Computed values

Calculations on an adsorbed Mo monomer on clean W2N(001) in the tetragonal β-Mo2N-type phase with transition-state theory on r2SCAN+rVV10 with rev-vdW-DF2's prefactor (remark: this method missed its lab check on barriers; the adatom is metastable, as it's lower once it enters or rearranges the surface; the slab's magnetism may be an artefact; the surface is metastable, as it has a lower form) yield a rate per path of hopping in the easiest direction (25 °C) of 6.8e-05 s⁻¹, a rate per path of hopping in the easiest direction (100 °C) of 0.13 s⁻¹, a rate per path of hopping in the easiest direction (250 °C) of 760 s⁻¹ and a rate per path of hopping in the easiest direction (400 °C) of 91000 s⁻¹. Calculations on a single Ti atom adsorbed on Ta(110) with transition-state theory on RPBE with r2SCAN+rVV10's prefactor (remark: the same calculation in r2SCAN+rVV10 missed its lab check on barriers; functionals disagree on its spin) yield a rate per path of hopping in the easiest direction (25 °C) of 1.4e+08 s⁻¹, a rate per path of hopping in the easiest direction (100 °C) of 9.7e+08 s⁻¹, a rate per path of hopping in the easiest direction (250 °C) of 8.7e+09 s⁻¹ and a rate per path of hopping in the easiest direction (400 °C) of 2.9e+10 s⁻¹. Calculations on an individual Co adatom on Co(0001) with a 25% monolayer coverage of C with transition-state theory on RPBE (remark: not checked against measurements; the added element's arrangement is assumed) yield a rate per path of hopping in the easiest direction (25 °C) of 0.023 s⁻¹, a rate per path of hopping in the easiest direction (100 °C) of 20 s⁻¹, a rate per path of hopping in the easiest direction (250 °C) of 44000 s⁻¹ and a rate per path of hopping in the easiest direction (400 °C) of 3.2e+06 s⁻¹. Calculations on a single Ir adatom on 3% biaxially tensile-strained Cu(110) with transition-state theory on r2SCAN+rVV10 (remark: not checked against measurements; the adatom is metastable, as it's lower once it enters or rearranges the surface) yield a rate per path of hopping in the easiest direction (25 °C) of 2500 s⁻¹, a rate per path of hopping in the easiest direction (100 °C) of 150000 s⁻¹, a rate per path of hopping in the easiest direction (250 °C) of 1.7e+07 s⁻¹ and a rate per path of hopping in the easiest direction (400 °C) of 2.3e+08 s⁻¹. Calculations on a single Ru adatom on Pt-substituted Mo(110) (Pt in 1/4 of the top layer) with transition-state theory on r2SCAN+rVV10 (remark: not checked against measurements; the added element's arrangement is assumed) yield a rate per path of hopping in the easiest direction (25 °C) of 2.8e-05 s⁻¹, a rate per path of hopping in the easiest direction (100 °C) of 0.064 s⁻¹, a rate per path of hopping in the easiest direction (250 °C) of 430 s⁻¹ and a rate per path of hopping in the easiest direction (400 °C) of 57000 s⁻¹. With transition-state theory on PBEsol with r2SCAN+rVV10's prefactor, we obtain for a single Ag adatom on one layer of pseudomorphic Ag on Ru(0001) (remark: not checked against measurements; the added element's arrangement is assumed; only a scale, as the barrier is under 3 kT) a rate per path of hopping in the easiest direction (25 °C) of 1.7e+11 s⁻¹, a rate per path of hopping in the easiest direction (100 °C) of 2.5e+11 s⁻¹, a rate per path of hopping in the easiest direction (250 °C) of 3.9e+11 s⁻¹ and a rate per path of hopping in the easiest direction (400 °C) of 5e+11 s⁻¹. Calculations on a single Al adatom on bare GaN(10-10) with transition-state theory on rev-vdW-DF2 with r2SCAN+rVV10's prefactor (remark: the same calculation in r2SCAN+rVV10 missed its lab check on barriers) yield a rate per path of hopping in the easiest direction (25 °C) of 4.4e+06 s⁻¹, a rate per path of hopping in the easiest direction (100 °C) of 6.8e+07 s⁻¹, a rate per path of hopping in the easiest direction (250 °C) of 1.5e+09 s⁻¹ and a rate per path of hopping in the easiest direction (400 °C) of 8.8e+09 s⁻¹. With transition-state theory on r2SCAN+rVV10, we obtain for a single Ti adatom on W(110) (remark: this method missed its lab check on barriers) a rate per path of hopping in the easiest direction (25 °C) of 15000 s⁻¹, a rate per path of hopping in the easiest direction (100 °C) of 690000 s⁻¹, a rate per path of hopping in the easiest direction (250 °C) of 5.5e+07 s⁻¹ and a rate per path of hopping in the easiest direction (400 °C) of 6.3e+08 s⁻¹. Calculations on a single Co adatom on clean TiC(100) with transition-state theory on rev-vdW-DF2 with r2SCAN+rVV10's prefactor (remark: the same calculation in r2SCAN+rVV10 missed its lab check on barriers) yield a rate per path of hopping in the easiest direction (25 °C) of 2e+08 s⁻¹, a rate per path of hopping in the easiest direction (100 °C) of 1.5e+09 s⁻¹, a rate per path of hopping in the easiest direction (250 °C) of 1.5e+10 s⁻¹ and a rate per path of hopping in the easiest direction (400 °C) of 5.3e+10 s⁻¹. Calculations on a single W atom adsorbed on Pd(111) with transition-state theory on RPBE with PBEsol's prefactor (remark: the same calculation in r2SCAN+rVV10 missed its lab check on barriers; the program warned about an electronic state; the slab's magnetism may be an artefact) yield a rate per path of hopping in the easiest direction (25 °C) of 4.5e+10 s⁻¹ and a rate per path of hopping in the easiest direction (100 °C) of 1e+11 s⁻¹. With transition-state theory on RPBE with r2SCAN+rVV10's prefactor, we obtain for an Os adatom on Os(0001) (remark: the same calculation in r2SCAN+rVV10 missed its lab check on barriers) a rate per path of hopping in the easiest direction (25 °C) of 0.51 s⁻¹, a rate per path of hopping in the easiest direction (100 °C) of 200 s⁻¹, a rate per path of hopping in the easiest direction (250 °C) of 170000 s⁻¹ and a rate per path of hopping in the easiest direction (400 °C) of 7.4e+06 s⁻¹. Calculations on a single Cu adatom on 1.5% biaxially tensile-strained Ti(0001) with transition-state theory on PBEsol (remark: not checked against measurements; only a scale, as the barrier is under 3 kT) yield a rate per path of hopping in the easiest direction (25 °C) of 6.7e+11 s⁻¹, a rate per path of hopping in the easiest direction (100 °C) of 8.4e+11 s⁻¹, a rate per path of hopping in the easiest direction (250 °C) of 1.1e+12 s⁻¹ and a rate per path of hopping in the easiest direction (400 °C) of 1.2e+12 s⁻¹.